DFT results

Q: What does r2SCAN meta-GGA give for Hf2Rh (space group P-3m1)?
A: The density of states within about 0.2 eV of the Fermi energy is 1.399 states/eV per atom.

Task: estimate the TM result for BaMgAl (space group I4/mmm) (uniaxial [110] strain of -2%).
Answer: density of states within about 0.2 eV of the Fermi energy 0.680 states/eV per atom, total energy per atom referenced to zero strain 1.884 meV atom⁻¹ and uniaxial normal stress (compression negative) -0.999 GPa

Task: estimate the r2SCAN meta-GGA result for ZnTi (space group P-6m2).
Answer: density of states within about 0.2 eV of the Fermi energy 0.817 states/eV per atom, directionally averaged bare plasma frequency 3.784 eV, Drude ħω_p (ab-plane component) 4.541 eV, ω_p ∥ c 1.310 eV, product of resistivity and electron mean free path, averaged over directions 13.92 10⁻¹⁶ Ω m² and ab-plane ρ × λ 10.14 10⁻¹⁶ Ω m²

Task: estimate the DFT (PBEsol) result for HfTi2SSe5 (space group P3m1).
Answer: density of states within about 0.2 eV of the Fermi energy 0.231 states/eV per atom

Q: What does r2SCAN meta-GGA give for NbO (space group Pm-3m) (pressurized to 5 GPa)?
A: The density of states within about 0.2 eV of the Fermi energy is 0.334 states/eV per atom, the directionally averaged bare plasma frequency is 5.462 eV and the product of resistivity and electron mean free path, averaged over directions is 11.05 10⁻¹⁶ Ω m².

Task: estimate the HSE06 hybrid DFT result for V2Sn (space group I4/mmm) ((100) biaxial strain, ε_∥ = +2%, ε_⊥ = 0).
Answer: density of states within about 0.2 eV of the Fermi energy 0.438 states/eV per atom, average band velocity magnitude at E_F 4.524 10⁵ m/s, total energy per atom referenced to zero strain 13.42 meV atom⁻¹ and mean in-plane stress σ_∥ (positive = tensile) 6.709 GPa

Q: What does DFT (PBEsol) give for ZnSiAs2 (space group R3m) (+2% biaxial strain in the (11-20) plane)?
A: The density of states within about 0.2 eV of the Fermi energy is 0.158 states/eV per atom, the average band velocity magnitude at E_F is 4.476 10⁵ m/s, the total energy per atom referenced to zero strain is 6.132 meV atom⁻¹ and the mean in-plane stress σ_∥ (positive = tensile) is 2.207 GPa.

Task: estimate the HSE06+D3(BJ) result for moncheite (PtTe2).
Answer: density of states within about 0.2 eV of the Fermi energy 0.315 states/eV per atom

Task: estimate the v2-sregTM result for Sr3InO (space group Pm-3m) (in the Ba3InO lattice).
Answer: density of states within about 0.2 eV of the Fermi energy 0.839 states/eV per atom

Q: What does HSE06 hybrid DFT give for Nb2AuC (space group R-3m)?
A: The density of states within about 0.2 eV of the Fermi energy is 0.410 states/eV per atom and the average band velocity magnitude at E_F is 5.834 10⁵ m/s.

Q: What does HSEsol give for NiAlGe (space group F-43m) (uniaxial [110] strain of +2.4%)?
A: The density of states within about 0.2 eV of the Fermi energy is 0.266 states/eV per atom, the average band velocity magnitude at E_F is 11.14 10⁵ m/s, the total energy per atom referenced to zero strain is 3.804 meV atom⁻¹ and the uniaxial normal stress (compression negative) is 4.191 GPa.

Task: estimate the WC result for Ta5V (space group P4/mmm).
Answer: density of states within about 0.2 eV of the Fermi energy 1.477 states/eV per atom

Q: What does DFT (PBEsol) give for Ag2CuZn (space group P4mm) (in the Ir2CuZn lattice)?
A: The density of states within about 0.2 eV of the Fermi energy is 0.272 states/eV per atom, the directionally averaged bare plasma frequency is 9.070 eV, the Drude ħω_p (ab-plane component) is 9.125 eV, the ω_p ∥ c is 8.960 eV, the product of resistivity and electron mean free path, averaged over directions is 7.557 10⁻¹⁶ Ω m² and the ab-plane ρ × λ is 7.233 10⁻¹⁶ Ω m².

Task: estimate the DFT-LDA result for BaCu2P4 (space group I4/mmm).
Answer: density of states within about 0.2 eV of the Fermi energy 0.343 states/eV per atom

Task: estimate the HSE06 hybrid DFT result for Mg5Sc3 (space group I4/mmm).
Answer: density of states within about 0.2 eV of the Fermi energy 0.654 states/eV per atom

Q: What does DFT-LDA give for Hf2Ta2CN3 (space group Pmmm)?
A: The density of states within about 0.2 eV of the Fermi energy is 0.332 states/eV per atom.

Task: estimate the DFT-LDA result for IrB3 (space group P-6m2).
Answer: density of states within about 0.2 eV of the Fermi energy 0.388 states/eV per atom and average band velocity magnitude at E_F 5.909 10⁵ m/s

Q: What does vdW-DF3-opt2 give for MoRu2 (space group P-6m2)?
A: The density of states within about 0.2 eV of the Fermi energy is 0.948 states/eV per atom.

Q: What does HSE06 hybrid DFT give for Mo3Pd (space group Pm-3n) (in the Nb3Pd lattice)?
A: The density of states within about 0.2 eV of the Fermi energy is 0.849 states/eV per atom.

Task: estimate the r2SCAN meta-GGA result for TiNiCuAl (space group F-43m).
Answer: density of states within about 0.2 eV of the Fermi energy 0.476 states/eV per atom, average band velocity magnitude at E_F 3.305 10⁵ m/s, shear modulus (VRH average) 71.63 GPa, Hill Young's modulus E_H 187.7 GPa, elastic stiffness c11 215.1 GPa and elastic stiffness c12 139.6 GPa

Q: What does LDA (VWN) give for Mo2IrSi3 (space group P4/mmm) ((110) in-plane biaxial strain of +3%)?
A: The density of states within about 0.2 eV of the Fermi energy is 0.670 states/eV per atom.

Task: estimate the DFT (PBEsol) result for GeSb3 (space group R-3m).
Answer: density of states within about 0.2 eV of the Fermi energy 0.435 states/eV per atom

Task: estimate the r2SCAN meta-GGA result for CaCdSe2 (space group P4/mmm).
Answer: density of states within about 0.2 eV of the Fermi energy 0.084 states/eV per atom

Task: estimate the r2SCAN meta-GGA result for NbRuIrCo (space group Pmmm) (pressurized to 6 GPa).
Answer: density of states within about 0.2 eV of the Fermi energy 0.756 states/eV per atom and average band velocity magnitude at E_F 4.376 10⁵ m/s